Crystal & Space group & System & Method & Remark & Specific surface energy [J m⁻²] \\
\hline
Ga$_{2}$In$_{3}$Cu$_{3}$P$_{2}$S$_{6}$ (110) surface & I-42m & - & r2SCAN+rVV10 & - & 0.7 \\
V$_{4}$SiS$_{8}$ (100) surface & F-43m & - & r2SCAN & - & 0.3 \\
AgNaF$_{4}$ (001) surface & I4/mcm & - & r2SCAN & - & 0.5 \\
LuCr4Si2 & Pnnm & (210) surface & r2SCAN & - & 1.9 \\
Ga$_{2}$CoMn (102) surface & P4/mmm & - & r2SCAN & - & 1.3 \\
Be$_{3}$Mg$_{2}$Cs$_{2}$F$_{12}$ (110) surface & P2$_{1}$3 & - & r2SCAN & - & 0.8 \\
Fe$_{5}$B$_{2}$P (112) surface & I4/mcm & - & r2SCAN & - & 2.2 \\
CoMnLuSi$_{2}$ (001) surface & P4/nmm & - & PBEsol & - & 2.0 \\
CrAl$_{3}$O$_{6}$ (10-14) surface & R-3 & - & r2SCAN & - & 1.8 \\
Cs$_{2}$Te (100) surface & I-42d & - & r2SCAN+rVV10 & - & 0.1 \\
PtScAs (100) surface & F-43m & - & r2SCAN & - & 1.3 \\
AgMoAsS (0001) surface & P3m1 & - & r2SCAN+rVV10 & may be polar & 1.0 \\
Nb2Mn3Be & R-3m & (01-15) surface, no spin & PBEsol & - & 3.1 \\
HgBaNaSb (112) surface & P4/nmm & - & r2SCAN & - & 0.4 \\
α-Ga2O3 & R-3c & (01-15) surface & r2SCAN & - & 1.6 \\
NiCo$_{4}$Mn$_{4}$ (11-20) surface & P-3m1 & - & r2SCAN & - & 1.9 \\